Task: estimate the r2SCAN result for NbWMo2S8 (Pmm2) (-3% uniaxial strain along [010]).
Answer: calculated energy gap 0.0 eV